compound & method & nearest-neighbour distance to W at the preferred adsorption site [Å] & adsorption height at the most stable site, measured from the clean surface's topmost atom [Å] & Bader charge at the most stable site [e] & magnitude of the Hirshfeld atomic spin population N↑ − N↓ of the adatom at the minimum-energy site [μB] \\
\hline
individual Zr atom on the (211) surface of W & PBEsol & 2.70 & 1.36 & 0.85 & 0.00 \\